Simulation summary

| Formula | System | Functional | Remark | Result |
|---|---|---|---|---|
| acetylacetone in its enol form on bare Ti(0001) | coverage 0.84 × 10¹⁴ cm⁻², molecular state | rev-vdW-DF2 | the same calculation in r2SCAN+rVV10 missed its lab check; the program warned about an electronic state; at best metastable, as a reacted form is lower in r2SCAN+rVV10 | adsorption energy (negative if bound) -4.38 eV |
| Ru self-diffusion along the coincidence interface of Ru(0001) with N-terminated wurtzite AlN(000-1) | 4:3 supercell match, relative rotation 30°, with the strain (0.5% and 0.5%) applied to AlN | PBEsol | the same calculation in r2SCAN missed its lab check; an idealized interface | formation energy of a Ru vacancy, E_f^vac 1.17 eV; SIA formation energy of Ru 5.60 eV |
| reaction of the ZrO2 model cluster Zr(OH)3-OZr(OH)3 with HF2⁻ and NH4⁺ in water that breaks the Zr–O bond | 3 additional explicit water molecules, 1 M preassociated etchant, incoming ligand binds to the metal first | ωB97M-V/SMD//B3LYP-D4 | this method missed its lab check; includes the metal's uptake of water; the metal may hold too few waters; forms with a further bridge, which can be much lower, were left out | electronic energy of the third intermediate relative to the separated reactants (with the bond whole and a new group other than water on the metal) -241.6 kJ/mol; electronic energy of TS4 (Zr–O bond cleavage) relative to the separated reactants -183.6 kJ/mol; electronic energy of the product complex relative to the isolated reactants -185.7 kJ/mol |
| amorphous indium-zinc oxide (1:2 In:Zn) | Zn atom (neighbours O at 1.92, 1.96 and 2.06 Å; H at 1.63 Å; nearest metal Zn at 2.91 Å; 1.63 Å from the defect) at interstitial H (charge -1; as H on metal; nearest metals Zn at 1.6 Å, Zn at 1.8 Å, Zn at 2.3 Å, Zn at 3.1 Å and In at 3.3 Å) | LAK on r2SCAN geometries | such values missed their lab check; a learned potential made the glass; usually not the lowest form at this charge; includes a lasting rearrangement of the glass | ⁶⁷Zn NQCC (C_Q) 24.5 MHz; electric field gradient asymmetry parameter 0.20 |